DFT results

At the DFT-r2SCAN level, Ir3Mo in #59 shows an ωp of 4.66 eV, a vF,rms of 4.39 ×10⁵ m/s, an electrical resistivity times electron MFP of 10.8 ×10⁻¹⁶ Ω m², a smallest intraband plasma frequency of 4.54 eV, a largest principal plasma frequency of 4.82 eV and a product of resistivity and electron mean free path along the most favourable axis of 10.4 ×10⁻¹⁶ Ω m².
According to DFT-r2SCAN, sillimanite-type lithium zinc fluorosulfate has a modulus of rigidity of 30.9 GPa, a Young's modulus of 82.6 GPa, a ν of 0.34, a volumetric mass density of 3.59 g/cm3, a bulk modulus B of 80.9 GPa and a universal anisotropic index of 1.7.
At the DFT-r2SCAN level, Ga4Ni4Ba3 in #217 shows a formation energy per atom of -0.31 eV atom⁻¹.
At the DFT-HSE06 level, hexagonal FeInO3 in P63/mmc shows a calculated smallest direct band-gap energy Eg,dir of 3.11 eV.
According to DFT-r2SCAN, hexagonal GaNaCs2F6 has an electric field gradient Vzz at Na of -0.025 ×10²¹ V/m², a η of the EFG at Na of 0.00, a magnitude of the Na quadrupole coupling constant of 0.064 MHz and a highest Na NQR frequency of 0.032 MHz.
At the DFT-r2SCAN level, Hf3Ga2Sb in Pbcm shows a Hf-5d N(EF) per eV per Hf atom of 0.70, a Ga-4s N(EF) per eV per Ga atom of 0.029, a Ga-4p N(EF) per eV per Ga atom of 0.18, a Sb-5s N(EF) per eV per Sb atom of 0.011 and a Sb-5p N(EF) per eV per Sb atom of 0.086.
According to DFT-r2SCAN, AlRu2Sc in #44 has a N(EF) of 0.52 per eV per atom.
According to GW (G₀W₀@HSE06), Ge5As2Te8 in #164 has a calculated electronic band gap of 0.30 eV.